Calculated properties

Q: What does r2SCAN on HSE06 geometries give for Si$_{\mathrm{C}}$-V$_{\mathrm{C}}$ in cubic C [Fd-3m] (charge state 0, total spin 1, approximate point group D3d) (remark: such values missed their lab check; not corrected for spin contamination)?
A: The spin-spin dipolar zero-field splitting parameter D is 807 MHz and the absolute value of the rhombic ZFS parameter E (spin-spin part) is 0.00 MHz.